First-principles data

β-Ga2O3 (C2/m) containing Mo_Ga defects at 6.3×10²⁰ cm⁻³ (1.67% of all Ga sites), ordered array of neutral impurities, 6 nearest-neighbor O, pure host's r2SCAN lattice, spin-orbit coupling neglected
functional: LAK on r²SCAN geometries
remark: not checked against measurements
mean energy of the minority-spin Mo d level in the conduction band (above the valence band edge): 5.74 eV
bottom of the minority-spin Mo d level in the conduction band (above the valence band edge): 5.41 eV
top of the minority-spin Mo d level in the conduction band (above the valence band edge): 5.98 eV
filling of the minority-spin Mo d level in the conduction band: 0.0 %
share on Mo of the minority-spin Mo d level in the conduction band: 61 %